DFT results

Formula	Space group	System	measured	Method	Remark	DOS within ~0.2 eV of E<sub>F</sub> [states/eV per atom]	Average band velocity magnitude at E<sub>F</sub> [10⁵ m/s]	max. atomic spin moment m<sub>s</sub> [μB]	Elastic strain energy [meV per atom]	Average in-plane normal stress (+ tensile, − compressive) [GPa]
NiAs-type CrTe	P63/mmc	+1% biaxial strain in the (0001) plane	unstrained CrTe (NiAs type, P63/mmc): ordered moment = 2.45 μB (for Cr)	DFT (PBE)	not the ground state	1.233	2.971	3.372	0.670	0.549